[hybrid DFT (HSE06)] Hf4RhPd (Cmmm), (100) surface, 4.6 Å film: N(E) within ~0.2 eV of EF = 0.656 states/eV per atom
[DFT (r2SCAN)] (100) BaMgAu2Ga surface (I-4m2), film thickness 4.4 Å: average nearest-neighbor distance = 2.716 Å, film thickness (nucleus to nucleus) = 3.152 Å, shortest interatomic distance d_min = 2.538 Å
[HISS] stibnite Sb2S3 (Pnma), Ge_S (2-fold site), 1 out of 24: calculated maximum gap around the Fermi energy = 1.485 eV, calculated energy gap between occupied and unoccupied states = 1.485 eV; vs measured: undoped Sb2S3 (antimonite, Pnma): band gap = 1.7 eV
[DFT (LDA)] (11-20) Pb2CdSnSe4 surface (R3m), film thickness 6.3 Å (remark: doubtful: it includes the strain energy of another functional's geometry): surface energy σ = 0.53 J/m^2